DFT results

When a defect pair of the fluorine interstitial and the fluorine interstitial in monoclinic HfO2 [No. 14] (charge -2) is calculated with DFT-r2SCAN, the average Bader charge of 2 O atoms 1.3 Å from the defect center is -1.34 e, the average Bader charge of 2 Hf atoms 3.3 Å from the defect center is 2.66 e, the average Bader charge of 2 O atoms 3.4 Å from the defect center is -1.29 e, the average Bader charge of 2 Hf atoms 5.0 Å from the defect center is 2.66 e, the average Bader charge of 2 O atoms 5.1 Å from the defect center is -1.29 e and the average Bader charge of 2 Hf atoms 5.2 Å from the defect center is 2.66 e.
When Cu on Ni's site at the antiphase boundary on (110) in NiAl [No. 221] (with a shift of 1/2[1-11], after sliding sideways from the ideal structure) is calculated with RPBE on r²SCAN geometries (remark: not checked against measurements), the E_seg at the site nearest the fault plane, negative for binding is -0.121 eV.
When gaseous LiF (name: lithium fluoride) is calculated with ωB97X-D3(BJ), the Li-F internuclear distance is 1.569 Å.
When a trilayer slab of one MoS2 layer beneath two WS2 layers with atomic planes in the sequence AbA BaB AcA from bottom to top (sites lettered from the bottom, anions in capitals, strained to a common lattice) is calculated with HSE06-D3(BJ) on r²SCAN+rVV10 geometries (remark: not checked against measurements), the potential step (top vacuum minus bottom vacuum) is -24.7 mV and the out-of-plane dipole moment per unit area P_2D (positive upward) is -0.219 pC/m.
When the band of the antisymmetric Si-O stretch of O bonded to two Si (one mode per cell) at the reacting site after the step O-H* + SiPh(OMe)3 → O-SiPh(OMe)2* + MeOH on amorphous SiO2 surface carrying 4.1 × 10¹⁴ OH/cm² (1.5 nm² cell) is calculated with DFT-PBEsol (remark: not checked against measurements; one small patch, and a learned potential made the glass; the product may have lower forms), the integrated IR absorption intensity per cell, polarised along the surface normal is 280 km/mol.
When an N atom (in C6H6N; bonded to H and C, and to 2 W of the surface) of the adsorbed product of the step aniline → NHPh* + H* (aniline dissociates at a bond to H) on clean W(110) surface (coverage 0.88 per nm²) is calculated with RPBE ΔSCF on r²SCAN+rVV10 geometries (remark: its lab check passed, but had no case like this; the product may have lower forms), the Fermi-referenced N 1s XPS binding energy calibrated to a single measured peak is 398.55 eV.
When Lu5Ir3 [No. 193] (r2SCAN structure) is calculated with DFT-PBEsol, the ballistic conductance per unit area across the (0001) plane is 0.261 ×10¹⁵ S/m², the ballistic conductance per unit area across the (10-10) plane is 0.263 ×10¹⁵ S/m², the ballistic conductance per unit area across the (11-20) plane is 0.263 ×10¹⁵ S/m² and the ballistic conductance per unit area across the (10-11) plane is 0.278 ×10¹⁵ S/m².
When thermal ALD of TaSi2 on Si-terminated TaSi2(10-12) using Ta(N(CH3)2)5 followed by SiH4 and then H2 (doses: 10 Pa for 2 s then 100 Pa for 10 s then 100 Pa for 10 s, with 5 s purges) is calculated with a mean-field microkinetic model on rev-vdW-DF2 (worse than guessing on published processes) (remark: this model missed its lab check; the model has no sink for the precursor's carbon, so any that stays limits growth; saturation is unsure, as dense layers rebuild the surface; no growth of TaSi2, with solid Si3N4 favoured; that may be false, as this functional puts deposition too far uphill), the net number of Si atoms deposited per unit area per cycle at 100 °C is 0.00 atoms/nm² and the net number of Ta atoms deposited per unit area per cycle at 100 °C is 0.00 atoms/nm².
When a vacuum-separated Hf0.5Zr0.5O2 (011) slab containing 8 cation planes and constructed from the non-centrosymmetric orthorhombic structure (space group Pca2_1) (polar axis c, Hf and Zr in alternate planes, with 3 HF taken up on each face per 37 Å² cell) is calculated with r²SCAN+rVV10 (remark: not checked against measurements; sensitive to the arrangement of H; the k-mesh can miss a band edge), the EA (bulk band edge, positive polar face) is 2.28 eV and the bulk-referenced electron affinity (negative polarization face) is 3.87 eV.
When the reaction AlCH3(g) + H* → AlH(CH3)* (insertion in a surface bond) at a surface C atom on H-covered 4H-SiC(000-1) (0.98 nm² cell) is calculated with r²SCAN+rVV10, the net Bader charge of the reacting C atom at the saddle point is -2.56 e, the net Bader charge of the reacting H atom at the saddle point is -0.40 e and the net Bader charge of the reacting Al atom at the saddle point is 1.54 e.
We ran binary-encounter-Bethe (BEB) theory on Hartree-Fock orbitals with an ωB97M-V threshold on gaseous SbMe3 (name: trimethylantimony) (remark: not checked against measurements) and found that its electron-impact TICS at 70 eV is 13.7 Å², its electron-impact TICS at 100 eV is 13.0 Å², its electron-impact TICS at 200 eV is 9.88 Å², its electron-impact TICS at 500 eV is 5.61 Å² and its electron-impact TICS at 1000 eV is 3.35 Å².
We ran DFT-r2SCAN on the sodium interstitial in Al7BN8 [No. 8] (an ordered alloy) (remark: a lower state may be missing) and found that its unpaired electron count at charge +1 is 0.0, its unpaired electron count at charge 0 is 1 and its on-site magnetic moment of Na in the 0 charge state, integrated over the PAW sphere is 0.01 μB.
When the band of the Ge-Si stretch of SiH2 bonded to C and Ge (one mode per cell) at the reacting site after the step SiH3CH3(g) → SiH2CH3* + H* (at neighbouring atoms of two dimers in one row (bare Ge and bare Ge)) on clean Si(001)-(2×1) surface (2.4 nm² cell) is calculated with DFT-PBEsol (remark: the product may have lower forms), the mean bond distance of the stretching bonds is 2.378 Å.
When an O atom (bonded to 2 In and 1 Ga; 1.86 Å from the defect) at interstitial H (charge -1; as a hydroxyl; nearest metals In at 2.4 Å, In at 2.5 Å, Ga at 2.9 Å, Ga at 2.9 Å and In at 3.1 Å) in amorphous In-Ga-Zn oxide (In:Ga:Zn = 4:2:3) is calculated with LAK on r²SCAN geometries (remark: such values missed their lab check; a learned potential made the glass; it may ionize in a larger cell; metals trap two of the electrons, and in HSE06 such forms are almost never as stable as charge +1; includes a lasting rearrangement of the glass), the ¹⁷O NMR quadrupolar coupling parameter C_Q is 3.32 MHz.
We ran PBE0-D3(BJ)//ωB97X-D3(BJ) on the Li⁺ + H + 2e⁻ channel of gas-phase LiH electron ionization (remark: not checked against measurements) and found that its thermochemical threshold E_th(0 K) is 7.73 eV.
When GaN in the flat-layer P6_3/mmc-type hexagonal structure (planarity imposed), with Zn on 4.17% and Si on 4.17% of cation sites (stress-free, one quasi-random Ga44Zn2Si2N48 cell) is calculated with r²SCAN+rVV10, the volume per cation site is 22.03 Å3 and the lattice parameter ratio c/a is 1.424.
We ran r²SCAN + SOC on Ta2Te3 [No. 12] (r2SCAN structure, axes b < c < a) (remark: without dispersion, so weakly bound layers or chains may lie too far apart) and found that its Fermi velocity averaged over the Fermi surface is 2.52 ×10⁵ m/s.
When the reaction SiHF* → SiF* + H* on Si/Ti-terminated C54-TiSi2(131) (axes a < b < c) is calculated with RPBE//rev-vdW-DF2 (remark: not checked against measurements), the ΔE_rxn (species adsorbed separately) is 0.18 eV.
When O in place of one Nb atom 4.6 Å below the Nb(110) surface (O relaxes off the site) is calculated with r²SCAN+rVV10 on rescaled rev-vdW-DF2 geometries (remark: the same calculation in rev-vdW-DF2 missed its lab check on pure metals), the incorporation energy of O in place of Nb (vs. gaseous H2O less H2 for O, crystalline Nb for the removed atom) is 0.12 eV.
When chlorine at the Σ19 (331)[1-10] symmetric tilt grain boundary in face-centered cubic copper (most stable site, one solute atom per 1.11 nm²) is calculated with DFT-r2SCAN, the smallest Cl-Cu spacing around the Cl solute is 2.27 Å, the net atomic charge of the Cl solute (Bader) is -0.58 e and the Voronoi polyhedral volume of the Cl solute atom is 14.4 Å3.
When an O atom (of a hydroxyl; neighbours Ga at 1.89 Å (which has 5 O), Ga at 1.90 Å (5 O); H at 1.004 Å; 1.0 Å from the defect) at interstitial H (charge +1; as a hydroxyl; nearest metals Zn at 2.4 Å, Ga at 2.6 Å, Ga at 2.6 Å, Zn at 2.8 Å and Zn at 2.8 Å) in amorphous Ga-Zn oxide (Ga:Zn = 5:1) is calculated with DFT-r2SCAN (remark: not checked against measurements; a learned potential made the glass; without the cell's charged background, about 0.2 eV higher per unit of positive charge; with the core hole its sign may differ), the O 1s binding energy shift without final-state effects, relative to the O average in the defect-free film is 0.21 eV and the initial-state O 1s core-level shift (CLS) from the same atom's binding energy in the pristine structure is 1.11 eV.
When a surface Ru atom (bonded to O and 9 Ru, and to N of the adsorbate; 1.1 Å below the adsorbate-free surface's top heavy atom) beside the adsorbed product of the step SiMe3(NMe2) → SiMe3* + NMe2* on Ru(0001) slab with an ordered (2×2) overlayer of O adatoms in threefold hcp positions (¼ monolayer) (coverage 0.99 per nm²) is calculated with r²SCAN on r²SCAN+rVV10 geometries (remark: the product may have lower forms), the ground-state Bader charge of Ru is 0.39 e and the net Bader charge of the core-ionized ruthenium atom, core-hole charge included is 0.06 e.
When an O atom (bonded to 2 In and 1 Zn at 1.91 to 2.17 Å) in melt-quenched amorphous InGaZnO4 (quench rate 270 K/ps) (defect-free, quenched sample 8) is calculated with LAK on r²SCAN geometries (remark: such values missed their lab check; a learned potential made the glass), the ¹⁷O NMR quadrupolar coupling parameter C_Q is -3.48 MHz.
We ran PBE0-D3(BJ)//ωB97X-D3(BJ) on the gas-phase dissociative electron attachment e⁻ + AlMe2(GeH3) → AlMe(GeH3)⁻ + CH3 (remark: not checked against measurements) and found that its thermochemical threshold E_th(0 K) is 1.94 eV.